Computed values

Q: What does HSE06 give for a zinc dopant on an yttrium site in cubic O3Y2 (charge -2, spin 1/2, on the Y site with 6 O at a mean 2.28 Å, about C1 symmetry, nucleus: Y with 6 O at 2.25 to 2.36 Å, 3.15 Å from the atom with the most spin) (remark: this charge is never the stable one; the isotropic part lacks core polarization)?
A: The smallest-magnitude principal component of A(⁸⁹Y) is -15.9 MHz, the ⁸⁹Y principal hyperfine coupling constant (intermediate in magnitude) is -16.3 MHz and the ⁸⁹Y hyperfine A-tensor eigenvalue of largest magnitude is -23.0 MHz.

Q: What does HSEsol give for an aluminum dopant on a germanium site next to a fluorine dopant on an oxygen site in alpha-quartz GeO2 (in its lowest form at each charge) (remark: its two charges lie on unlike sites or axes; not checked against measurements)?
A: The donor level (+/0) above E_v is 0.53 eV, the pressure coefficient of ε(+1/0) − E_V is 24 meV/GPa and the pressure derivative of the (+1/0) level depth below the conduction-band minimum is 21 meV/GPa.